Calculated properties

Sc11Pd4Au9 [Cmmm] by r2SCAN => DOS at E_F with SOC 0.62 per eV per atom
HfCoNiSi2 [I-4m2] by r2SCAN => DOS at E_F with SOC 0.34 per eV per atom, atomisation energy per atom including spin-orbit effects 5.63 eV/atom
Hf5CoZn4 [P4/mmm] by r2SCAN => DOS at E_F with SOC 0.61 per eV per atom, atomisation energy per atom including spin-orbit effects 4.32 eV/atom
Pt3Ga2Sb [Cmcm] by r2SCAN => DOS at E_F with SOC 0.40 per eV per atom
Li2Mg2NiIrSn2 [P-4m2] by r2SCAN => DOS at E_F with SOC 0.37 per eV per atom
HfFeAl4 [Pmma] by r2SCAN => DOS at E_F with SOC 0.35 per eV per atom, atomisation energy per atom including spin-orbit effects 4.43 eV/atom
HfNiPtAl [F-43m] by r2SCAN => DOS at E_F with SOC 0.58 per eV per atom, atomisation energy per atom including spin-orbit effects 5.69 eV/atom
Ca6IrSb2 [P-62m] by r2SCAN+rVV10 => DOS at E_F with SOC 0.32 per eV per atom